Calculated properties

hexagonal zirconium niobium vanadium nitride (ZrNbVN3) (space group No. 182) by PBEsol -> atomic volume 10.4 Å³/atom
thortveitite-type Sc2Ge2O7 by LDA -> atomic volume 12.0 Å³/atom
WSe3 (space group Im-3) by Hartree-Fock -> atomic volume 24.8 Å³/atom
Al4PAs2Sb (space group I-42m) by PBEsol -> atomic volume 23.6 Å³/atom
trigonal O6 Rb4 S1 Se1 (space group No. 156) by r2SCAN+D3(BJ) -> atomic volume 20.5 Å³/atom
V3Al (space group P4/mmm), -2.4% biaxial strain in the (100) plane by MACE-MPA-0 (machine-learned potential) -> atomic volume 13.5 Å³/atom
monoclinic N1 O1 Sb1 (space group No. 9), (001) plane strained biaxially by +0.5% by PBEsol -> atomic volume 20.3 Å³/atom
tetragonal As1 Ca4 O1 Sb1 (space group No. 107), (100) plane strained biaxially by +1.6% by r2SCAN -> atomic volume 24.9 Å³/atom